Computed values

W (Im-3m), C-O pair (interstitial C and interstitial O), 108-site supercell, 2.24 Å apart, sharing 1 host neighbour, C beside 4 W, O beside 4 W | r2SCAN | relaxation volume difference ΔΩ_rel (pair minus sum of isolated defects): -0.1 Å3 | maximum host-atom displacement: 0.41 Å | Bader charge on C: -1.51 e | d_min(C-W): 1.92 Å | Bader charge on O: -1.25 e | d_min(O-W): 1.91 Å
copper (No. 225), complex of two tantalum atoms replacing two copper atoms, 108-site cell, d_pair = 3.57 Å, site-to-site distance 3.57 Å, 4 host neighbors in common | r2SCAN | relaxation volume difference ΔΩ_rel (pair minus sum of isolated defects): 0.2 Å3 | maximum host-atom displacement: 0.10 Å | Bader charge on Ta: 1.19 e | d_min(Ta-Cu): 2.59 Å | distance of the tantalum atom from its nominal lattice position: 0.00 Å